Calculated properties

[DFT (r2SCAN)] Si3CO4 (C2/c): net magnetization = 0.0 Bohr magnetons per atom
[r²SCAN+rVV10] tetragonal Ca4P2O (I-42d): net magnetization = 0.0 Bohr magnetons per atom
[DFT (PBEsol)] Au2HfAl (Fm-3m): net magnetization = 0.0 Bohr magnetons per atom
[r²SCAN+rVV10] K2SrTeI2 (Ibam): net magnetization = 0.0 Bohr magnetons per atom
[r²SCAN+D3] TiS3 (P21/m): net magnetization = 0.0 Bohr magnetons per atom
[r²SCAN+rVV10] monoclinic MnSnO4 (P21/c): net magnetization = 0.0 Bohr magnetons per atom
[DFT (r2SCAN)] monoclinic Sc6Ge2CSe3 (C2/m): net magnetization = 0.0 Bohr magnetons per atom
[DFT (r2SCAN)] hexagonal SrCaCdF6 (P-6): net magnetization = 0.0 Bohr magnetons per atom
[r²SCAN+rVV10] tetragonal Mg4Se3S (I-42m): net magnetization = 0.0 Bohr magnetons per atom
[hybrid DFT (HSE06)] rhombohedral InGaO3 (R-3): net magnetization = 0.0 Bohr magnetons per atom
[DFT (r2SCAN)] cubic nickel germanide (NiGe) (P213): net magnetization = 0.0 Bohr magnetons per atom
[r²SCAN+U] HgMnTe3O12 (P2) (remark: the magnetic order is undecided): net magnetization = 0.2 Bohr magnetons per atom
[DFT (r2SCAN)] NaRh3O6 (Pmm2) (remark: the magnetic order is undecided): net magnetization = 0.0 Bohr magnetons per atom
[DFT (r2SCAN)] orthorhombic PbCdO3·H2O (Amm2): net magnetization = 0.0 Bohr magnetons per atom
[DFT (r2SCAN)] Nb5As2Se2 (C2/m): net magnetization = 0.0 Bohr magnetons per atom
[DFT (r2SCAN)] NaCd2GaTe4 (Pmn21): net magnetization = 0.0 Bohr magnetons per atom
[DFT (r2SCAN)] hexagonal Sr2MgCdAs2Se (P63mc): net magnetization = 0.0 Bohr magnetons per atom
[DFT (r2SCAN)] Ni3W7O20 (Cmmm): net magnetization = 0.0 Bohr magnetons per atom
[DFT (r2SCAN)] rhombohedral InTaF6 (R-3): net magnetization = 0.0 Bohr magnetons per atom
[DFT (r2SCAN)] tetragonal Pd4HgZn2Bi (I4/mmm): net magnetization = 0.0 Bohr magnetons per atom
[DFT (r2SCAN)] SnV11S16 (P2/m): net magnetization = 0.0 Bohr magnetons per atom
[DFT (r2SCAN)] rhombohedral CaAl3 (R-3m): net magnetization = 0.0 Bohr magnetons per atom
[DFT (r2SCAN)] hexagonal bismuth orthoborate (BiBO3) (P63): net magnetization = 0.0 Bohr magnetons per atom
[r²SCAN+D4] orthorhombic LiUO3Br (Imma): net magnetization = 0.0 Bohr magnetons per atom